* Ni3Al in Pm-3m, cubic, S_{i}, most favorable site, S 6-fold coordinated to Ni, μ_S referenced to H2S consumed and H2 formed: PBEsol on rescaled r²SCAN geometries (remark: not checked against measurements; run without spin, though r2SCAN would give the crystal moments) solution energy E_sol excluding zero-point energy 0.98 eV, E_sol incl. r2SCAN ZPE 0.93 eV
* adsorbate-free c(4×4)β GaAs(001), reaction NH2N(CH3)2(g) → NH2* + N(CH3)2* (dissociative adsorption) at the two atoms of one dimer (bare As and bare As), central dimer of the block, 1.28 nm² surface cell: rev-vdW-DF2//r²SCAN+rVV10 (remark: not checked against measurements; other bonds change too) product energy referenced to the separated reactants -0.03 eV
* Cu/Zn(0001) (single adatom, B step, triangular microfacet): GGA-PBEsol (remark: the same calculation in r2SCAN+rVV10 missed its lab check on metal adatoms) adsorption energy at the step foot, relative to the free atom (negative = bound) -3.532 eV
* MoI4(ads) → MoI3(ads) + I(ads) on Mo(110) at a NH precoverage of 10.7 nm⁻², slab area 1.12 × 10⁻¹⁴ cm² per cell: r²SCAN+rVV10//rev-vdW-DF2 (remark: the same calculation in rev-vdW-DF2 missed its lab check on clean surfaces' barriers; the layer rearranges into a higher form than its reference, and a lower one may exist; the barrier may be far too high, as the path may not begin at the reactant's lowest pose) activation barrier relative to the adsorbed reactant 0.57 eV
* surface step NiCl* + H* → Ni* + HCl* over Al-terminated Ni2Al3(10-11): harmonic transition-state theory on RPBE//rev-vdW-DF2 (remark: the path's real top is probably higher; only an estimate, as no saddle converged) log10 of the site-normalized forward rate constant in s⁻¹ at unit coverages, 200 °C -9.7, log10 of the site-normalized forward rate constant in s⁻¹ at unit coverages, 300 °C -5.4, log10 of the site-normalized forward rate constant in s⁻¹ at unit coverages, 400 °C -2.4, log10 k_b (s⁻¹ per site, unit coverages) at 300 °C 13.1
* (EtCp)2Ru adsorbed on clean Al(111), adsorbed as the whole molecule, 0.91 per square nanometre: r²SCAN+rVV10 closest-contact distance between adsorbate H and surface Al atoms not bonded to each other 2.93 Å
* (0001) face of beta-Si3N4 bearing 6.0 NH2 and 6.0 NH species per square nanometre, N atom (in a molecule with no bond to the surface; bonded to 2 C and Zr; accepting an H bond from N; one of 3 alike) of intact adsorbed ZrCp(NMe2)3, areal coverage of 0.67 per square nanometer: r²SCAN ΔSCF on r²SCAN+rVV10 geometries (remark: its lab check passed, but had no case like this) BE(N 1s) relative to E_vac of the surface prior to adsorption (single-line experimental calibration) 402.24 eV, binding energy offset of the nitrogen 1s photoemission peak from the substrate's own peak 1.82 eV, initial-state component of the N 1s binding energy shift with respect to the substrate line 1.62 eV, core-hole screening contribution to the N 1s BE shift relative to the substrate signal 0.20 eV
* low-cristobalite SiO2(101) (single-silanol coverage: 4.9 nm⁻²), loss peak (mostly the O-H stretch of weakly hydrogen-bonded OH bonded to Si) in the infrared difference spectrum (after less before, reacting groups only, field normal to the surface, 20 cm-1 line width) of the step O-H* + HfCp(NMe2)3 → O-Hf(NMe2)3* + CpH, computational cell 1.6 nm² in area: r²SCAN+rVV10 (remark: not checked against measurements; the product may have lower forms) integrated IR intensity of a single line as high as the loss peak, per cell 17 km/mol
* Ni(iPr-amd)2 adsorbed on Ni/Si-terminated NiSi(111) precovered with 2.6 H per nm², 1.54 nm² cell, iPr-amd: N,N'-diisopropylacetamidinate: rev-vdW-DF2 (remark: the layer rearranges into a higher form than its reference, and a lower one may exist) q_Bader(ads) -1.40 e, ΔWF on adsorption -1.43 eV
* wurtzite AlN, Ta_{Al}, 1×10²⁰ defects per cm³ in the +1 charge state, 1 unpaired spin each, without phonon-carrier scattering, isotropic average: r²SCAN + T-matrix and Boltzmann transport (remark: this method missed its lab check on dopants that give free carriers; the defect's scattering is probably a little low; leaves out scattering by the defect's spin or reorientation; the force constants are rough) lattice thermal conductivity at 300 K with defect scattering from force-constant changes only 160 W/m·K
* ZrO2 in the monoclinic P21/c phase, Sc substituting on 3.12% of cation sites and H on 1.56% of anion sites, fully relaxed Zr31ScO63H supercell, one special quasi-random structure: HSE06 (remark: not checked against measurements) average high-frequency dielectric constant ε_∞ 4.51
* F-precovered Ir(111) (11.6 F per nm²) with adsorbed CH2CH2I, slab area 1.03 × 10⁻¹⁴ cm² per cell: optB88-vdW//rev-vdW-DF2 (remark: the same calculation in rev-vdW-DF2 missed its lab check on clean surfaces) ΔE_form with CH4, HI and H2 gases as the energy reference -0.74 eV, change in adsorption energy relative to the clean surface (positive = weaker binding) -1.14 eV